DFT results

| compound | space group | case | theory | remark | result |
|---|---|---|---|---|---|
| α-Al2O3 | R-3c | Si on Al's site next to Zr on Al's site, charge +1, spin 1/2, about C1 symmetry, nucleus: Zr with 6 O at 1.99 to 2.19 Å, part of the defect and with the most spin | DD-PBE0 on HSE06 geometries | this charge is never the stable one | integrated spin magnetization in the atom's Voronoi volume 0.693 electrons |
| ferroelectric orthorhombic HfO2 | - | N_O–H_i complex, charge +1, spin 1/2, on the O site with 3 Hf at a mean 2.10 Å, about C1 symmetry, nucleus: Hf with 6 O at 2.05 to 2.20 Å, 1 N at 2.13 Å and 1 H at 2.56 Å, 2.13 Å from the atom with the most spin | r²SCAN on HSE06 geometries | this charge is never the stable one; the electron may be partly the host's own | integrated spin magnetization in the atom's Voronoi volume -0.006 electrons |
| HfZrO4 | Pc | Ti_Hf–H_i complex, polar orthorhombic phase, Hf and Zr in alternate (001) planes, charge -2, spin 1/2, about C1 symmetry, nucleus: Ti with 7 O at 2.05 to 2.51 Å, part of the defect and with the most spin | r²SCAN on HSE06 geometries | - | integrated spin magnetization in the atom's Voronoi volume 0.902 electrons |
| Ge | - | N_Ge–Si_Ge complex, at the measured lattice, charge 0, spin 1/2, about Cs symmetry, nucleus: Ge with 3 Ge at 2.44 to 2.45 Å, with the most spin | PBEsol on HSE06 geometries | - | integrated spin magnetization in the atom's Voronoi volume 0.300 electrons |
| hexagonal La2O3 | P-3m1 | Si_La–V_O complex, charge +2, spin 1/2, on the O site with 6 La at a mean 2.73 Å, about Cs symmetry, nucleus: La with 7 O at 2.38 to 2.75 Å, 6.13 Å from the atom with the most spin | DD-PBE0 on HSE06 geometries | - | integrated spin magnetization in the atom's Voronoi volume 0.001 electrons |
| Si | - | Pt_Si–Li_i complex, charge -1, spin 1, about Cs symmetry, nucleus: Pt with 4 Si at 2.32 to 2.35 Å and 1 Li at 2.45 Å, part of the defect and with the most spin | DD-PBE0 on HSE06 geometries | the ground state is unsure; sensitive to the k-mesh | integrated spin magnetization in the atom's Voronoi volume 0.438 electrons |
| zinc-blende GaP | F-43m | Mn on Ga's site, charge 0, spin 2, about C3v symmetry, nucleus: P with 3 Ga at 2.35 to 2.37 Å and 1 Mn at 2.42 Å, 2.42 Å from the atom with the most spin | r²SCAN on HSE06 geometries | - | integrated spin magnetization in the atom's Voronoi volume -0.126 electrons |
| tetragonal SrTiO3 | I4/mcm | vanadium (V, which isn't a vacancy) on Ti's site, charge -1, spin 1, about C1 symmetry, nucleus: Ti with 6 O at 1.85 to 2.04 Å, 3.87 Å from the atom with the most spin | PBEsol on HSE06 geometries | some of the distortion may be the host's own | integrated spin magnetization in the atom's Voronoi volume 0.071 electrons |
| zircon-type HfSiO4 | - | Cu_Hf defect, charge +1, spin 2, about C1 symmetry, nucleus: Hf with 8 O at 2.07 to 2.28 Å, 3.88 Å from the atom with the most spin | PBEsol on HSE06 geometries | a lower, rearranged state exists | integrated spin magnetization in the atom's Voronoi volume -0.007 electrons |
| monoclinic ZrO2 | P21/c | Mn_Zr defect, charge 0, spin 3/2, about C1 symmetry, nucleus: Zr with 7 O at 2.06 to 2.28 Å, 3.3 Å from the atom with the most spin | PBEsol on HSE06 geometries | - | integrated spin magnetization in the atom's Voronoi volume 0.008 electrons |
| zinc-blende SiGe | F-43m | Sn on Ge's site next to a vacancy of Si, an ordered alloy, charge +1, spin 1/2, about Cs symmetry, nucleus: Ge with 3 Si at 2.40 to 2.44 Å, 3.86 Å from the atom with the most spin, mean of 2 alike | PBEsol on HSE06 geometries | sensitive to the k-mesh | integrated spin magnetization in the atom's Voronoi volume 0.048 electrons |
| GaN | - | Be_Ga–Mg_Ga complex, charge -1, spin 1/2, about C1 symmetry, nucleus: Ga with 4 N at 1.94 to 1.96 Å, 3.44 Å from the atom with the most spin | DD-PBE0 on HSE06 geometries | - | integrated spin magnetization in the atom's Voronoi volume -0.002 electrons |
| α-quartz SiO2 | P3221 | B_Si–Zr_Si complex, charge 0, spin 1/2, about C1 symmetry, nucleus: Si with 4 O at 1.60 to 1.64 Å, 3.01 Å from the atom with the most spin | r²SCAN on HSE06 geometries | - | integrated spin magnetization in the atom's Voronoi volume -0.001 electrons |
| cubic Y2O3 | Ia-3 | N_O–N_O complex, charge +1, spin 1/2, about C2 symmetry, nucleus: Y with 4 O at 2.25 Å and 2 N at 2.27 Å, 2.27 Å from the atom with the most spin | DFT-HSE06 | - | integrated spin magnetization in the atom's Voronoi volume -0.004 electrons; atomic s spin population ρs (PAW sphere) -0.001 electrons; l = 1 component of the spin population in the atom's PAW sphere -0.006 electrons; d-orbital spin population in the atom's PAW sphere -0.008 electrons; f-projected spin magnetization within the atom's PAW sphere 0.002 electrons |
| 4H-SiC | P63mc | Sc_Si–V_C complex, 4H polytype, charge -2, spin 1/2, on the hexagonal site of C and the quasi-cubic site of Si, about Cs symmetry, nucleus: Si with 4 C at 1.85 to 1.89 Å, 5.25 Å from the atom with the most spin, mean of 2 alike | DD-PBE0 on HSE06 geometries | - | integrated spin magnetization in the atom's Voronoi volume 0.007 electrons |
| beta-Ga2O3 | C2/m | Sr_Ga defect, charge +2, spin 3/2, on the Ga site with 6 O at a mean 2.00 Å, about Cs symmetry, nucleus: O with 2 Ga at 1.87 Å and 1 Sr at 2.34 Å, 3.82 Å from the atom with the most spin | r²SCAN on HSE06 geometries | a lower, rearranged state exists; a state with opposed spins is lower; the ground state is unsure | integrated spin magnetization in the atom's Voronoi volume 0.496 electrons |
| GaAs | - | Co_Ga defect, charge -1, spin 3/2, about Td symmetry, nucleus: Ga with 4 As at 2.43 to 2.46 Å, 3.98 Å from the atom with the most spin, mean of 12 alike | DFT-HSE06 | - | integrated spin magnetization in the atom's Voronoi volume 0.009 electrons; atomic s spin population ρs (PAW sphere) 0.002 electrons; l = 1 component of the spin population in the atom's PAW sphere 0.003 electrons; d-orbital spin population in the atom's PAW sphere 0.002 electrons |
| anatase TiO2 | - | vanadium on the titanium site, charge 0, spin 1/2, about Cs symmetry, nucleus: Ti with 6 O at 1.90 to 1.99 Å, 3.01 Å from the atom with the most spin, mean of 2 alike | PBEsol on HSE06 geometries | - | integrated spin magnetization in the atom's Voronoi volume 0.008 electrons |
| rutile SnO2 | P42/mnm | In on Sn's site next to interstitial H, charge +1, spin 1/2, about C1 symmetry, nucleus: Sn with 6 O at 2.05 to 2.08 Å, 4.8 Å from the atom with the most spin | DD-PBE0 on HSE06 geometries | - | integrated spin magnetization in the atom's Voronoi volume 0.000 electrons |
| beta-Si3N4 | P63/m | Pd_Si defect, charge -2, spin 1, about Cs symmetry, nucleus: Pd with 4 N at 2.03 to 2.06 Å, part of the defect and with the most spin | DFT-HSE06 | - | integrated spin magnetization in the atom's Voronoi volume 1.260 electrons; atomic s spin population ρs (PAW sphere) 0.003 electrons; l = 1 component of the spin population in the atom's PAW sphere 0.032 electrons; d-orbital spin population in the atom's PAW sphere 1.116 electrons; f-projected spin magnetization within the atom's PAW sphere 0.001 electrons |
| MgO | - | Na_Mg defect, charge 0, spin 1/2, about Cs symmetry, nucleus: O with 5 Mg at 2.02 to 2.12 Å and 1 Na at 2.21 Å, 3.09 Å from the atom with the most spin | r²SCAN on HSE06 geometries | HSE06, which gave the structure, may spread the hole too far; its structure isn't quite that of the measured centre | integrated spin magnetization in the atom's Voronoi volume 0.049 electrons |